Al3As2P [#44] by N12 → heat of formation -0.39 eV atom⁻¹
CuAu2Zn [#123] by MACE-MPA-0 (machine-learned potential) → heat of formation -0.14 eV atom⁻¹